DFT results

Q: What does r²SCAN give for Zn3InSi (P3, #143)?
A: The heat of formation is 0.1 eV atom⁻¹.

Task: estimate the r²SCAN result for Ni2Au (P4/nmm, #129).
Answer: heat of formation 0.1 eV atom⁻¹

Q: What does r²SCAN give for In2AlO4 (R-3m, #166)?
A: The heat of formation is -2.2 eV atom⁻¹.

Q: What does r²SCAN give for Sr2OsC2 (P-3m1, #164)?
A: The heat of formation is 0.0 eV atom⁻¹.

Q: What does r²SCAN give for Sc2GaO4 (C2/m, #12)?
A: The heat of formation is -3.1 eV atom⁻¹.

Q: What does r²SCAN+U give for Co2InAlO6 (C2/m, #12)?
A: The heat of formation is -1.9 eV atom⁻¹.

Task: estimate the r²SCAN+rVV10 result for La5Sb4P (P-3m1).
Answer: heat of formation -1.6 eV atom⁻¹

Task: estimate the r²SCAN result for Fe7Ni2Al (P4/mmm, #123).
Answer: heat of formation -0.1 eV atom⁻¹

Q: What does r²SCAN give for W2NiC2 (Imm2, #44)?
A: The heat of formation is 0.1 eV atom⁻¹.

Task: estimate the r²SCAN result for SrZn2MoN4 (Pna2_1, #33).
Answer: heat of formation -0.5 eV atom⁻¹

Q: What does r²SCAN+U give for BaNi2SiO6 (P-6c2)?
A: The heat of formation is -2.1 eV atom⁻¹.

Task: estimate the r²SCANh result for Zn2W3O8 (R3m).
Answer: heat of formation -1.9 eV atom⁻¹

Q: What does r²SCAN+rVV10 give for MoAu5P4 (P2_1/m, #11)?
A: The heat of formation is -0.2 eV atom⁻¹.

Q: What does r²SCAN give for FeBe3 (Pmmn, #59)?
A: The heat of formation is -0.1 eV atom⁻¹.

Q: What does r²SCANh give for Li3Mo4O5N3 (C2/m)?
A: The heat of formation is -1.6 eV atom⁻¹.

Task: estimate the r²SCAN result for Be4BP (Pnma, #62).
Answer: heat of formation -0.1 eV atom⁻¹